First-principles data

the reaction MoO2Cl2* → MoOCl2* + O* on Mo(321) precovered with 10.8 H per nm², 1.11 nm² cell by harmonic transition-state theory on optB88-vdW//rev-vdW-DF2 (remark: the same calculation in rev-vdW-DF2 missed its lab check on clean surfaces' barriers; a pose with a barely broken bond is lower; an adsorbed state may be short-lived; it may split as it lands; the layer rearranges into a higher form than its reference, and a lower one may exist; may be too fast, as any rise to the separated fragments isn't counted) → log10 of the forward rate constant in s⁻¹ (200 °C) 8.6, log10 of the forward rate constant in s⁻¹ (300 °C) 9.5, log10 of the forward rate constant in s⁻¹ (400 °C) 10.0
Si2H6 adsorbed on silicon (100)-(2×1) with one OH and one H on every dimer, the OH groups lined up on the same side of the row, non-dissociative adsorption, θ = 0.85 nm⁻² by rev-vdW-DF2//r²SCAN+rVV10 (remark: not checked against measurements; at best metastable, as a reacted form is lower in r2SCAN+rVV10) → adsorption energy (negative if bound) -0.36 eV
HCOOH adsorbed on hydroxylated monoclinic HfO2(-111), with 2.3 terminal OH and 2.3 bridging OH per nm², coverage 0.76 per nm², reacted: split into CHO2 (on Hf) and H (on O), 1 O-H bond opened by rev-vdW-DF2//r²SCAN+rVV10 (remark: not checked against measurements; other products may be lower) → reactive adsorption energy from the gas (negative if exothermic) -2.17 eV
reaction Co(Cp)* → Co* + (Cp)* on Co/Si-terminated CoSi(100) by harmonic transition-state theory on r²SCAN+rVV10//rev-vdW-DF2 (remark: the same calculation in rev-vdW-DF2 missed its lab check on barriers; the energy of spin polarization is rev-vdW-DF2's; may be too high, as its change with spin is borrowed; a much lower path may exist; DFT didn't follow the whole path; the slab's lower magnetic state isn't used) → log10 of the forward rate constant in s⁻¹ (200 °C) -13.5, log10 of the forward rate constant in s⁻¹ (300 °C) -8.8, log10 of the forward rate constant in s⁻¹ (400 °C) -5.5, log10 of the backward rate constant in s⁻¹ (300 °C, per site at unit coverages) 7.8
amorphous In-Ga oxide (In:Ga = 1:2), In atom (neighbours O at 2.13, 2.13, 2.20, 2.23 and 2.34 Å; H at 1.84 Å; nearest metal Ga at 3.03 Å; 1.84 Å from the defect) at interstitial H (charge -1; as H on metal; nearest metals In at 1.8 Å, Ga at 2.1 Å, Ga at 3.1 Å, Ga at 3.4 Å and Ga at 3.7 Å) by LAK ΔSCF on r²SCAN geometries (remark: not checked against measurements; a learned potential made the glass; usually not the lowest form at this charge; without the cell's charged background, about 0.2 eV higher per unit of positive charge) → core-level In 3d binding-energy shift (relative to its element's mean in the defect-free film) -0.75 eV
gas-phase reaction Lu(NEtMe)3 → Lu(NHMe)(NEtMe)2 + C2H4 by r²SCAN-D4//PBE0-D3(BJ) (remark: not checked against measurements) → reaction enthalpy at 298 K 93.4 kJ/mol
tetragonal barium titanium oxide, Co_Ba, atoms exchanged with reservoirs of the pure elements by HSE (remark: the perfect host is probably unstable at 0 K; a hybrid suits this metal reservoir poorly; not checked against measurements) → formation energy with Fermi level in mid gap 4.33 eV, most stable charge with Fermi level in mid gap 0.00 e, formation energy with Fermi level at valence band top (charge +3) 2.28 eV, formation energy with Fermi level at valence band top (charge +1) 2.76 eV, formation energy with Fermi level at valence band top (charge 0) 4.33 eV
TiCl4 adsorbed on bare ZrN(100), coverage 0.73 per nm², intact by vdW-DF2 → shortest bond from adsorbate Ti to surface N 2.05 Å
amorphous InGaZnO4 with 6.9×10¹⁴ OH/cm², reaction O-[C3H9Si]* + HfCl4 → O-HfCl3* + [C3H9Si]Cl at a full inhibitor layer of (dimethylamino)trimethylsilane (bound by SiMe3(NMe2) + H* → SiC3H9* + C2H7N; 3.4 per nm²), less one molecule per cell,, 1.16 nm² supercell by ωB97M-V//r²SCAN+rVV10 (remark: not checked against measurements; includes a rearrangement of the surface; one patch of a glass that a learned potential made; the slab has a lower form) → reaction energy (from the separated reactants to the separated products) -0.65 eV
alpha-quartz SiO2 in P3221, Al on Si's site next to a vacancy of O, charge -1, atom: O with 1 Si at 1.58 Å and 1 Al at 1.74 Å, 1.7 Å from the defect by r²SCAN → Bader charge of O (ground state) -1.61 e, change in the Bader charge of O (from the perfect crystal) 0.01 e
ZrO2:(Y,F) in the polar Pca2₁ phase, 6.25% cation-site Y and 3.12% anion-site F, unstressed, one Zr30Y2O62F2 special quasi-random structure, single-domain, long axis labelled 1, positive 3 along the polarization relative to the fluorite parent phase by GGA-PBEsol (remark: not checked against measurements) → elastic constant C11 352 GPa, elastic constant C22 365 GPa, elastic constant C33 356 GPa, elastic constant C23 125 GPa, elastic constant C13 109 GPa, elastic constant C12 141 GPa
interstitial H at the coincidence interface of tetragonal MoSi2(110) with Si-terminated 3C-SiC(111), one solute atom per 0.71 nm², matched at 4:9 surface cells, rotated by 0.1°, SiC strained by -2% and -2.3% by RPBE (remark: not checked against measurements; an idealized interface, with no sites tried inside the SiC) → segregation energy from an interstitial site in bulk MoSi2 (negative if bound) (most stable site) -1.21 eV
freestanding (100)-oriented monoclinic ZrO2 (P21/c) thin film with a thickness of 6 cation layers, 2 N substituted for 3 O, 1× per 28 Å² surface cell on each side by HSE06 on r²SCAN+rVV10 geometries (remark: not checked against measurements; the k-mesh can miss a band edge) → ionisation energy (mean of both faces) 6.12 eV, electron affinity (mean of both faces) 2.29 eV, theoretical band gap (counting any surface states) 3.84 eV
protolytic elimination of HCl from TaCl5 + N2H4 to form Ta(NH2NH)Cl4 in the gas phase by ωB97X-D3(BJ) → Ta-Cl distance (reacting bond in the first reactant) 2.27 Å, Ta-Cl Mayer bond order (reacting bond in the first reactant) 1.22, Hirshfeld charge on the Ta in the first reactant 0.61 e, H-N distance (reacting bond in the second reactant) 1.02 Å, H-N Mayer bond order (reacting bond in the second reactant) 0.99
the gas-phase dissociation HfCl3(OH)⁺ → HfCl2(OH)⁺ + Cl by ωB97M-V//ωB97X-D3(BJ) (remark: not checked against measurements) → dissociation energy at 0 K 1.56 eV
CH2 on the Hf/N-terminated (100) surface of HfN by rev-vdW-DF2 (remark: this method missed its lab check; the program warned about an electronic state) → formation energy (against CH4(g) and H2(g)) 1.08 eV
non-crystalline In–Ga–Zn oxide with [In]:[Ga]:[Zn] = 5:1:3, O atom (neighbours Ga at 1.89 Å (which has 4 O), Zn at 2.02 Å (4 O), In at 2.24 Å (6 O), In at 2.42 Å (5 O); 2.7 Å from the defect) at an O vacancy (charge 0; the missing O was bonded to 4 In; nearest metals In at 1.7 Å, In at 1.9 Å, In at 2.1 Å, In at 2.6 Å and Zn at 3.2 Å), broadening of 1 eV, energy axis shifted so the ZnO peak matches experiment by LAK with a full core hole on r²SCAN geometries (remark: such values missed their lab check; a learned potential made the glass; it may ionize in a larger cell) → onset of the O K-edge absorption (where the cross-section reaches 0.25 Mb) 531.97 eV, centroid of the O K-edge absorption (over 528 to 548 eV) 538.27 eV, peak energy of the O K-edge absorption (1st of 2 peaks) 533.7 eV, peak energy of the O K-edge absorption (2nd of 2 peaks) 536.7 eV
fragmentation of OF into oxygen and fluorine atoms in the vapor phase by B2GP-PLYP-D3(BJ)//ωB97X-D3(BJ) (remark: not checked against measurements) → bond dissociation energy at 0 K 2.03 eV
single Nb atom on freestanding pristine monolayer 1T-SnS2 by r²SCAN+rVV10 (remark: not checked against measurements; may not be converged; a trap on the path costs more to leave; assumes that the spin changes freely) → barrier to pass through the sheet from where it lands 1.82 eV
gaseous methoxo(methyl)bis(methylcyclopentadienyl)zirconium (Zr(MeCp)2Me(OMe)), C atom (bonded to 3 C and Zr; one of 2 alike), isolated molecule by HSE06 ΔSCF on r²SCAN+rVV10 geometries (remark: its lab check passed, but lacked some of these elements) → core-level C 1s binding energy (from the vacuum level, calibrated to one measured line) 290.03 eV, core-level C 1s binding-energy shift (relative to C bonded to 4 H in gaseous CH4) -0.81 eV
the gas-phase dissociative ionization e⁻ + Nb(O)Me → NbO⁺ + CH3 + 2 e⁻ by ωB97M-V//ωB97X-D3(BJ) (remark: not checked against measurements) → thermochemical threshold energy at 0 K 9.60 eV
C2H5 adsorbed on Si-terminated ZrSi2(021) (axes c < a < b) by RPBE//rev-vdW-DF2 (remark: the same calculation in rev-vdW-DF2 missed its lab check) → formation energy (against CH4(g) and H2(g)) 1.00 eV
bare Ru(0001), HfCl4 adsorbed on a full inhibitor layer of ethanethiol (bound by EtSH → C2H5S* + ½ H2; 6.3 per nm²), 1.57 nm² cell by transition-state theory on r²SCAN+rVV10 (remark: not checked against measurements; with estimated vibrations) → log10 of the rate constant of molecular desorption in s⁻¹ (150 °C) 12.9
oxygen vacancy (V_O) close to the interface between amorphous HfO2 and amorphous In3GaZn2O8, distance from interface 1 into the amorphous HfO2: 5.1 Å by r²SCAN (remark: one site in one model; shallow levels aren't counted; the defect moves or rebonds away from this site; a lower structure may be missing) → stable charge across the gap of amorphous In3GaZn2O8 2 e
Cl⁻ + SiBr⁺ ion-pair channel of gas-phase SiClBr under electron impact by r²SCAN-D4//ωB97X-D3(BJ) (remark: not checked against measurements) → thermochemical threshold energy at 0 K 8.23 eV
O at the coincidence boundary between Cu (001) and TiN (001), 0.83 nm² of interface per solute atom, surface cell ratio 13:9, relative rotation 33.7°, residual TiN strain 1.5% / 1.5% by r²SCAN (remark: this method missed its lab check; an idealized interface, with no sites tried inside the TiN) → Rice-Wang change in the work of separation per solute atom (negative if embrittling) (solute on the Cu fracture surface) -0.80 eV, change in the work of separation per area (solute on the Cu fracture surface) -0.15 J/m²
isolated neutral Ca–V atom pair, lowest-energy state found, classical scattering from the repulsive branch, as a function of c.m. collision energy by scalar-relativistic ωB97M-V (remark: not checked against measurements) → momentum-transfer cross section (at 100 eV) 3.25 Å², momentum-transfer cross section (at 300 eV) 1.88 Å², momentum-transfer cross section (at 1000 eV) 0.966 Å², momentum-transfer cross section (at 3000 eV) 0.450 Å²
rutile TiO2 with 1 Sc for Ti and 1 interstitial H in 8 formula units, lowest arrangement found, stress-free, space group P1, the ideal rutile cell's axes a ≤ b by GGA-PBEsol (remark: the same calculation in PBEsol on the r2SCAN+rVV10 structure missed its lab check) → optical permittivity along a 6.49, optical permittivity along b 6.54, optical permittivity along c 7.47
dissociative electron ionisation of an isolated PHBr2 molecule into PBr2⁺, atomic hydrogen and 2 outgoing electrons by ωB97M-V//ωB97X-D3(BJ) (remark: not checked against measurements) → thermochemical threshold energy at 0 K 11.43 eV
the aqueous cleavage of the Sc-N bond of Sc(OH)2(H2O)-NHSc(OH)2(H2O) (a cluster model of ScN) by F⁻, 3 further explicit waters, etchant at 1 mol/L, a path on which the metal first binds the new group by ωB97M-V/SMD//B3LYP-D4 (remark: this method missed its lab check; the metal has fewer neighbors than in many solids, so may react far more easily than its film; the metal may hold too few waters; ωB97M-V's barriers on metals are below measured ones; forms with a further bridge, which can be much lower, were left out) → gas-phase electronic part of the Gibbs energy barrier at 25 °C 61.1 kJ/mol, continuum solvation part of the Gibbs energy barrier at 25 °C -11.6 kJ/mol, zero-point part of the Gibbs energy barrier at 25 °C -3.9 kJ/mol, thermal enthalpy part of the Gibbs energy barrier at 25 °C -2.6 kJ/mol, entropic (-TΔS) part of the Gibbs energy barrier at 25 °C 4.0 kJ/mol
a-InZnO (In:Zn = 1:2), Zn atom (bonded to 4 O; 3.90 Å from the defect) at an O vacancy (charge +2; the missing O was bonded to 1 In and 3 Zn; nearest metals Zn at 2.0 Å, Zn at 2.2 Å, In at 2.4 Å, Zn at 2.7 Å and Zn at 3.3 Å) by LAK on r²SCAN geometries (remark: such values missed their lab check; a learned potential made the glass; includes a lasting rearrangement of the glass) → quadrupole coupling C_Q of ⁶⁷Zn -28.0 MHz
the reaction (CH3)3CN* → CH3C(CH3)N* + CH3* on Si-terminated hexagonal MoSi2(10-11) by harmonic transition-state theory on RPBE//rev-vdW-DF2 → log10 of the forward rate constant in s⁻¹ (200 °C) -6.6, log10 of the forward rate constant in s⁻¹ (300 °C) -3.1, log10 of the forward rate constant in s⁻¹ (400 °C) -0.5, log10 of the backward rate constant in s⁻¹ (300 °C, per site at unit coverages) -9.5